Al on Si's site near the interface of nitrided SiO2 on the polar faces of 4H-SiC, 3.1 Å into the 4H-SiC from interface 1, the Si face, (0001), of 4H-SiC against nitrided SiO2; TASK (remark: one site in one model; shallow levels aren't counted); stable charge across the gap of 4H-SiC -1 e